Computed values

Calculations on the reaction O-H* + HfCl4 → O-HfCl3* + HCl at a full inhibitor layer of trimethoxy(phenyl)silane (bound by SiPh(OMe)3 + H* → SiC8H11O2* + CH4O; 2.1 per nm²), less one molecule per cell, on amorphous SiO2 with 4.1×10¹⁴ OH/cm² (1.45 nm² cell) with ωB97M-V//r2SCAN+rVV10 (remark: not checked against measurements; one patch of a glass that a learned potential made; the reference layer relaxed to a lower form; the slab has a lower form) yield a transition-state level, with the zero of energy at the separated reactants of -0.85 eV, a ΔE‡ (from the adsorbed state) of 0.60 eV, a ΔE‡ shift of the TS level by the inhibitor (inhibited − uninhibited, best site on each) of -0.13 eV, a ΔE_rxn (separated reactants → adsorbed products) of -1.19 eV and a reaction energy from the separated reactants to the separated products of -0.77 eV. With optB88-vdW//r2SCAN+rVV10, we obtain for the reaction C6H6N* + H2 → aniline + H* at a full inhibitor layer of aniline (bound by aniline + OH* → C6H6N* + H2O; 4.2 per nm²) on model native oxide of Cu: Cu2O(100), bridging OH coverage 5.6 per nm² (1.43 nm² cell) (remark: r2SCAN+rVV10 missed its lab check on layers' densities and losses; a higher saddle may lie on the way; a lower path may exist) a transition-state level, with the zero of energy at the separated reactants of 1.54 eV and a largest Ea from a path minimum of 1.52 eV. With PBE0-D3(BJ) on r2SCAN+rVV10 geometries, we obtain for the reaction Y-O + H2O → Y-OH + H-O of one molecule with one Y-O bond in amorphous Y2Si2O7 (at one 2.26 Å bond picked for a low product, with the attacked Y bonded to 8 O, and the leaving O to 1 Si and 2 Y at angles of 98° and 141° to the bond) (remark: barely checked against measurements; a learned potential made the glass; other bonds change too; probably about 0.2 eV too low, to judge by coupled cluster on molecules; the search is unsure in glasses with a metal; the attacked bond doesn't fully break; a higher saddle may lie on the way) an E(TS) − E(free molecule) − E(empty glass) of -0.77 eV and a transition-state energy above the molecule's lowest state beside the bond of 0.86 eV. Calculations on the reaction Hf(NMe2)4 → C8H23HfN4* + H* (by C-H scission; Hf(NMe2)4 = tetrakis(dimethylamido)hafnium) at a full inhibitor layer of pyridine (bound by pyridine → pyridine*; 2.5 per nm²), less one molecule per cell, on clean (0001) facet of Ru (1.57 nm² cell) with r2SCAN+rVV10 (remark: not checked against measurements; other bonds change too; the inhibitors move aside, over an unknown barrier) yield a transition-state level, with the zero of energy at the separated reactants of -1.17 eV, a ΔE‡ (from the adsorbed state) of 0.11 eV, a ΔE‡ shift of the TS level by the inhibitor (inhibited − uninhibited, best site on each) of 2.40 eV and a ΔE_rxn (separated reactants → adsorbed products) of -1.67 eV. With optB88-vdW//r2SCAN+rVV10, we obtain for the reaction [C6H5N]H* + MoF6 → [C6H5N]MoF5* + HF at a full inhibitor layer of aniline (bound by aniline → C6H6N* + ½ H2; 4.5 per nm²) on clean TiN (100) facet (1.78 nm² cell) (remark: not checked against measurements; from a constrained structure, not a true saddle; the top may be a constrained point on the way into the layer) a transition-state level, with the zero of energy at the separated reactants of 0.59 eV. With r2SCAN on r2SCAN+rVV10 geometries, we obtain for the reaction Si-CH3 + HBr → Si-Br + CH4 of one molecule with one Si-CH3 bond in a-SiCN:H (39 at.% H, Si36N22C28H54) (at one 1.87 Å bond picked for a low transition state, with the attacked Si bonded to 1 N and 3 C, and the leaving C to 3 H and 1 Si at angles of 111°, 111° and 112° to the bond) (remark: barely checked against measurements; the glass is a bond-switching model; probably about 0.2 eV too low, to judge by coupled cluster on molecules; the highest of 2 saddles; a higher saddle may lie on the way) an E(TS) − E(free molecule) − E(empty glass) of 0.74 eV and a transition-state energy above the molecule's lowest state beside the bond of 0.69 eV. With ωB97M-V//r2SCAN+rVV10, we obtain for the reaction O-H* + Hf(NEtMe)4 → O-Hf(NEtMe)3* + HNEtMe (Hf(NEtMe)4 = tetrakis(ethylmethylamido)hafnium) at a full inhibitor layer of butylphosphonic acid (bound by BuPO3H2 + OH* → PC4H10O3* + H2O; 3.3 per nm²) on amorphous HfO2 with 6.7×10¹⁴ OH/cm² (1.19 nm² cell) (remark: not checked against measurements; a structure isn't fully relaxed; from a constrained structure, not a true saddle; one patch of a glass that a learned potential made; other bonds change too) a transition-state level, with the zero of energy at the separated reactants of 3.30 eV, a ΔE‡ (from the adsorbed state) of 4.21 eV and a ΔE‡ shift of the TS level by the inhibitor (inhibited − uninhibited, best site on each) of 5.55 eV. Calculations on the reaction MoCl5 → MoCl4* + Cl* at a full inhibitor layer of bis(dimethylamino)dimethylsilane (bound by SiMe2(NMe2)2 → SiC6H17N2* + ½ H2; 2.0 per nm²) on clean (110) facet of Mo (1.54 nm² cell) with r2SCAN+rVV10 (remark: not checked against measurements; from a constrained structure, not a true saddle; the inhibitors move aside, over an unknown barrier) yield a transition-state level, with the zero of energy at the separated reactants of -5.55 eV. Calculations on the reaction O-H* + Hf(NMe2)4 → O-Hf(NMe2)3* + HNMe2 (Hf(NMe2)4 = tetrakis(dimethylamido)hafnium) at a full inhibitor layer of acetic acid (bound by AcOH + OH* → C2H3O2* + H2O; 3.4 per nm²) on amorphous WO3 with 4.1 OH/nm² (model of the native oxide on W) (1.46 nm² cell) with optB88-vdW//r2SCAN+rVV10 (remark: not checked against measurements; from a constrained structure, not a true saddle; may be too low, as electrons probably enter the slab's coarsely sampled conduction band; one patch of a glass that a learned potential made; the true top may be higher) yield a transition-state level, with the zero of energy at the separated reactants of -1.09 eV, a ΔE‡ (from the adsorbed state) of 0.79 eV and a ΔE‡ shift of the TS level by the inhibitor (inhibited − uninhibited, best site on each) of 0.37 eV. Calculations on the reaction O-H* + SiH3Cl → O-SiH3* + HCl on amorphous Al2O3 with 7.2 OH per nm² (1.11 nm² cell) with r2SCAN+rVV10 (remark: this method missed its lab check on barriers; a higher saddle may lie on the way; one patch of a glass that a learned potential made; other bonds change too; the saddle may be that of another motion; the slab has a lower form) yield a transition-state level, with the zero of energy at the separated reactants of -0.43 eV. With RPBE//r2SCAN+rVV10, we obtain for the reaction PH3(g) → PH2* + H* (dissociative adsorption) at the two atoms of one dimer (bare Ge and bare Ge) on clean Si(001)-2×1 (2.36 nm² cell) (remark: r2SCAN+rVV10 missed its lab check on barriers) a ΔE‡ measured from the infinitely separated reactants of 0.40 eV and an energy barrier of the reverse step of 1.33 eV. Calculations on the reaction MoO2Cl2 → MoO2Cl* + Cl* at a full inhibitor layer of bis(dimethylamino)dimethylsilane (bound by SiMe2(NMe2)2 → SiC6H17N2* + ½ H2; 1.2 per nm²) on clean (111) facet of Pt (1.67 nm² cell) with rev-vdW-DF2//r2SCAN+rVV10 (remark: not checked against measurements; from a constrained structure, not a true saddle) yield a transition-state level, with the zero of energy at the separated reactants of -1.83 eV and a ΔE‡ shift of the TS level by the inhibitor (inhibited − uninhibited, best site on each) of -0.74 eV. Calculations on the reaction RuO4 → RuO4(H)* (in which the surface's Si-H bond parts, with what it took from the surface in brackets) on β-Si3N4(0001) with a mixed termination of Si-H at 6.0 nm⁻² and NH at 6.0 nm⁻² (1.50 nm² cell) with HSE06-D3(BJ)//r2SCAN+rVV10 (remark: r2SCAN+rVV10 missed its lab check on barriers; the path was followed in a higher electronic state) yield a transition-state level, with the zero of energy at the separated reactants of -0.18 eV. Calculations on the reaction Mo(C6H6)2 → Mo(C6H6)* + C6H6* at a full inhibitor layer of acetic acid (bound by AcOH → C2H3O2* + ½ H2; 7.4 per nm²), less one molecule per cell, on clean (110) facet of W (1.48 nm² cell) with optB88-vdW//r2SCAN+rVV10 (remark: not checked against measurements; a lower path may exist; a structure isn't fully relaxed; a surface atom is drawn up, over an unknown barrier; from a constrained structure, not a true saddle; the inhibitors move aside, over an unknown barrier) yield a transition-state level, with the zero of energy at the separated reactants of 7.91 eV and a ΔE‡ shift of the TS level by the inhibitor (inhibited − uninhibited, best site on each) of 10.68 eV. With PBE0-D3(BJ) on r2SCAN+rVV10 geometries, we obtain for the reaction Ti-O + H2 → Ti-H + H-O of one molecule with one Ti-O bond in a-TiO2 (at one 1.83 Å bond picked for a low transition state, with the attacked Ti bonded to 6 O, and the leaving O to 2 Ti at an angle of 146° to the bond) (remark: barely checked against measurements; a learned potential made the glass; other bonds change too; probably about 0.2 eV too low, to judge by coupled cluster on molecules; the search is unsure in glasses with a metal; reducing the cations instead may be far more favourable; the attacked bond doesn't fully break; a higher saddle may lie on the way) an E(TS) − E(free molecule) − E(empty glass) of 1.11 eV and a transition-state energy above the molecule's lowest state beside the bond of 0.87 eV. Calculations on the reaction Hf-O + NH3 → Hf-NH2 + H-O of one molecule with one Hf-O bond in a-HfSiO4 (at one 1.97 Å bond picked for a low transition state and for a low product, with the attacked Hf bonded to 6 O, and the leaving O to 2 Hf at an angle of 107° to the bond) with PBE0-D3(BJ) on r2SCAN+rVV10 geometries (remark: barely checked against measurements; a learned potential made the glass; other bonds change too; probably about 0.2 eV too low, to judge by coupled cluster on molecules; the search is unsure in glasses with a metal; the attacked bond doesn't fully break) yield an E(TS) − E(free molecule) − E(empty glass) of 0.02 eV. With PBE0-D3(BJ) on r2SCAN+rVV10 geometries, we obtain for the reaction Si-Si + NH3 → Si-NH2 + H-Si of one molecule with one Si-Si bond in a-SiOₓ (x = 1.5, Si44O66 model) (at one 2.42 Å bond picked for a low transition state, with the attacked Si bonded to 2 O and 2 Si, and the leaving Si to 2 O and 2 Si at angles of 102°, 111° and 117° to the bond) (remark: barely checked against measurements; the glass is a bond-switching model; probably about 0.2 eV too low, to judge by coupled cluster on molecules) an E(TS) − E(free molecule) − E(empty glass) of 1.05 eV and a transition-state energy above the molecule's lowest state beside the bond of 1.28 eV. Calculations on the reaction O-H* + HfCl4 → O-HfCl3* + HCl at a full inhibitor layer of (dimethylamino)trimethylsilane (bound by SiMe3(NMe2) + H* → SiC3H9* + C2H7N; 2.5 per nm²) on amorphous RuO2 film on Ru(0001) bearing 3.8 OH/nm² (model of the native oxide on Ru) (1.57 nm² cell) with optB88-vdW//r2SCAN+rVV10 (remark: not checked against measurements; its electronic state is in doubt; one patch of a glass that a learned potential made; other bonds change too; the inhibitors move aside, over an unknown barrier; the top may be a constrained point on the way into the layer) yield a transition-state level, with the zero of energy at the separated reactants of 0.35 eV and a ΔE‡ shift of the TS level by the inhibitor (inhibited − uninhibited, best site on each) of 1.24 eV. With PBE0-D3(BJ) on r2SCAN+rVV10 geometries, we obtain for the reaction Si-H + NH3 → Si-NH2 + H2 of one molecule with one Si-H bond in a-SiCN:H (21 at.% H, Si46N32C26H28) (at one 1.47 Å bond picked as typical, with the attacked Si bonded to 1 H, 2 N and 1 C, and the leaving H to 1 Si) (remark: barely checked against measurements; the glass is a bond-switching model; other bonds change too; this glass's gap and easiest reactions may be those of defects; probably about 0.2 eV too low, to judge by coupled cluster on molecules; the highest of 2 saddles) an E(TS) − E(free molecule) − E(empty glass) of 1.94 eV and a transition-state energy above the molecule's lowest state beside the bond of 1.74 eV. With RPBE//r2SCAN+rVV10, we obtain for the ligand transfer F* + AlCl(CH3)2 → CH3* + AlFCl(CH3), which hands CH3 to a top Sn atom (originally bonded to 5 O and 1 F) on surface-fluorinated rutile-type SnO2(110) with an areal F density of 9.3 nm⁻² (1.29 nm² cell) (remark: r2SCAN+rVV10 missed its lab check on barriers; a barrierless path may exist; a higher saddle may lie on the way; a lower path may exist; much of the barrier may be the way back from a partly reacted state; other bonds change too; sensitive to the slab's thickness; the path was followed in a higher electronic state) a relative energy of the transition state, with the separated reactants as zero of 0.66 eV and a transition-state energy relative to the adsorbed products of 1.64 eV. With r2SCAN+rVV10, we obtain for the reaction Si-CH3 + H2 → Si-H + CH4 of one molecule with one Si-CH3 bond in organosilicate glass (SiCOH) with two methyl groups to three Si (modelled as Si27C18O45H54) (at one 1.84 Å bond picked as typical, with the attacked Si bonded to 3 O and 1 C, and the leaving C to 3 H and 1 Si at angles of 110°, 110° and 111° to the bond) (remark: barely checked against measurements; the glass is a bond-switching model; other bonds change too; probably about 0.2 eV too low, to judge by coupled cluster on molecules) an E(TS) − E(free molecule) − E(empty glass) of 2.95 eV and a transition-state energy above the molecule's lowest state beside the bond of 3.07 eV. Calculations on the reaction [C4H9O3P]H* + HfCl4 → [C4H9O3P]HfCl3* + HCl at a full inhibitor layer of butylphosphonic acid (bound by BuPO3H2 → PC4H10O3* + H*; 3.8 per nm²) on bare (001) face of TiSi2 in the C54 structure (Strukturbericht notation) (1.57 nm² cell) with optB88-vdW//r2SCAN+rVV10 (remark: not checked against measurements; the slab has a lower form) yield a transition-state level, with the zero of energy at the separated reactants of -0.79 eV and a ΔE‡ (from the adsorbed state) of 0.62 eV. Calculations on the reaction P=O + NH3 → P(NH2)-OH of one molecule with one P=O bond in borophosphosilicate glass with three B and two P to 14 Si (modelled as Si28B6P4O75) (mean over 3 typical bonds) with PBE0-D3(BJ) on r2SCAN+rVV10 geometries (remark: barely checked against measurements; the glass is a bond-switching model; probably about 0.2 eV too low, to judge by coupled cluster on molecules) yield an E(TS) − E(free molecule) − E(empty glass) of 1.44 eV. With PBE0-D3(BJ) on r2SCAN+rVV10 geometries, we obtain for the reaction P-O + H2O → P-OH + H-O of one molecule with one P-O bond in Si32P4O74 supercell representing PSG with Si/P = 8 (mean over 3 typical bonds) (remark: barely checked against measurements; the glass is a bond-switching model; probably about 0.2 eV too low, to judge by coupled cluster on molecules; the H passes by way of another atom; at some sites a higher saddle may lie on the way) an E(TS) − E(free molecule) − E(empty glass) of 1.56 eV. With optB88-vdW//r2SCAN+rVV10, we obtain for the reaction Ru(EtCp)2 → C14H17Ru* + H* (by C-H scission; Ru(EtCp)2 = bis(ethylcyclopentadienyl)ruthenium) on bare WC(0001), ending in W (0.88 nm² cell) (remark: r2SCAN+rVV10 missed its lab check on barriers; crowded by its periodic images) a transition-state level, with the zero of energy at the separated reactants of -2.39 eV. With rev-vdW-DF2 on r2SCAN+rVV10 geometries, we obtain for the reaction Nb-O + H2O → Nb-OH + H-O of one molecule with one Nb-O bond in a-Nb2O5 (lowest found in a search over such bonds) (remark: barely checked against measurements; a learned potential made the glass; probably about 0.2 eV too low, to judge by coupled cluster on molecules; the search is unsure in glasses with a metal; the molecule may have easier ways to react; the attacked bond doesn't fully break) an E(TS) − E(free molecule) − E(empty glass) of -0.23 eV. Calculations on the reaction Hf(OiPr)4 → Hf(OiPr)3* + OiPr* (Hf(OiPr)4 = tetraisopropoxohafnium) on OH-terminated a-MoO3 (4.1 OH/nm²) as a model for molybdenum native oxide (1.46 nm² cell) with r2SCAN+rVV10 (remark: this method missed its lab check on barriers; from a constrained structure, not a true saddle; one patch of a glass that a learned potential made) yield a transition-state level, with the zero of energy at the separated reactants of -1.68 eV. With optB88-vdW//r2SCAN+rVV10, we obtain for the reaction O-H* + Hf(NMe2)4 → O-Hf(NMe2)3* + HNMe2 (Hf(NMe2)4 = tetrakis(dimethylamido)hafnium) at a full inhibitor layer of trimethoxy(propyl)silane (bound by Si(nPr)(OMe)3 + H* → SiC5H13O2* + CH4O; 2.3 per nm²) on hydroxylated m-ZrO2(-111) with 4.5 × 10¹⁴ bridging OH/cm² (1.33 nm² cell) (remark: not checked against measurements; from a constrained structure, not a true saddle) a transition-state level, with the zero of energy at the separated reactants of 3.10 eV, a ΔE‡ (from the adsorbed state) of 3.90 eV and a ΔE‡ shift of the TS level by the inhibitor (inhibited − uninhibited, best site on each) of 5.32 eV. With r2SCAN+rVV10, we obtain for the reaction Si-CH3 + H2O → Si-OH + CH4 of one molecule with one Si-CH3 bond in amorphous carbon-doped silicon oxide (SiCOH) with a methyl/Si molar ratio of one third (represented by Si30C10O55H30) (at one 1.83 Å bond picked as typical, with the attacked Si bonded to O at 1.61, O at 1.62, O at 1.64 and C at 1.83 Å, and the leaving C to 3 H and 1 Si at angles of 110°, 111° and 112° to the bond) (remark: barely checked against measurements; the glass is a bond-switching model; probably about 0.2 eV too low, to judge by coupled cluster on molecules) an E(TS) − E(free molecule) − E(empty glass) of 1.76 eV and a transition-state energy above the molecule's lowest state beside the bond of 2.12 eV. With r2SCAN+rVV10, we obtain for the reaction PH3(g) → PH2* + H* (dissociative adsorption; PH2 goes to the Si atom and H to the P atom) at the two atoms of one dimer (bare Si and bare P) on clean Si(001)-2×1 (2.36 nm² cell) (remark: this method missed its lab check on barriers; a lower path may exist) a ΔE‡ measured from the infinitely separated reactants of -0.12 eV and an energy barrier of the reverse step of 1.37 eV. With HSE06-D3(BJ)//r2SCAN+rVV10, we obtain for the reaction SiCl3CH3(g) → SiCl2CH3* + Cl* (dissociative adsorption) at two neighbouring atoms of a step's edge (bare Si and bare Si) on otherwise H-covered 4H-SiC(000-1) with bilayer steps (2.62 nm² cell) (remark: r2SCAN+rVV10 missed its lab check on barriers; a barrierless path may exist; a higher saddle may lie on the way; a spin crossing wasn't calculated; a structure isn't fully relaxed; its electronic state is in doubt) a ΔE‡ measured from the infinitely separated reactants of -0.25 eV. Calculations on the reaction Hf(NMe2)4 → Hf(NMe2)3* + NMe2* (Hf(NMe2)4 = tetrakis(dimethylamido)hafnium) at a full inhibitor layer of 3-hexyne (bound by hexyne → C6H9* + ½ H2; 2.7 per nm²) on bare Cu(111) (1.48 nm² cell) with rev-vdW-DF2//r2SCAN+rVV10 (remark: not checked against measurements; an unconfirmed saddle) yield a transition-state level, with the zero of energy at the separated reactants of 1.64 eV and a ΔE‡ (from the adsorbed state) of 2.19 eV.